monoclinic K3LuP2O8 (P21/m, #11); DFT-HSE06; theoretical least direct gap: 7.13 eV; theoretical band gap with spin-orbit coupling: 7.06 eV